Crystal, Symmetry, Theory, Remark, Electron band mass [m_e]
Sr2CaMgO4, Cmmm, DFT (r2SCAN), -, 0.36
ordered Mg0.5Zn0.5S0.25Te0.75, "Pmm2, #25", r2SCAN+D4+SOC, -, 0.20
K2InBiIBr5, "P1, #1", DFT (r2SCAN), -, 0.43
BaScTe3 (barium scandium telluride), "C2/m, #12", DFT-PBEsol, doubtful, 0.51
Li-Zr-Ru-Bi compound LiZrRuBi, "F-43m, #216", DFT (r2SCAN), -, 0.34
CaSnTe2 (calcium tin telluride), "R-3m, #166", DFT-PBEsol, -, 0.18
MgZn5S3Se3, "P3m1, #156", mBJ, -, 0.25
Sc2As2STe5, R3m, BEEF-vdW, -, 0.28
BTaO4, "F-43m, #216", AM05, doubtful, 6.13
Zr2Pt2PbSi (zirconium platinum lead silicide), "R3m, #160", DFT-PBEsol, -, 0.93
ScCd2BiO6 (scandium cadmium bismuth oxide), "R3, #146", DFT-PBEsol, -, 0.25
Cd2SrWO6 (cadmium strontium tungsten oxide), "C2/m, #12", DFT-PBEsol, -, 0.60
BaSr2O3 (barium strontium oxide), "Immm, #71", DFT (LDA), -, 0.57
BeHgGeS4, I-4, mBJ, -, 0.26
RbLiZnO2, P3m1, PBEsol+D3, -, 0.29
chalcopyrite lithium gallium diselenide, -, r2SCAN+D3(BJ)-ATM, -, 0.28